- [Ag(NH$_3$)$_2$]⁺ cation in water, linear coordination, spin singlet: ωB97M-V/SMD//B3LYP-D4 with no outer waters Ag–NH3 Wiberg bond index 0.29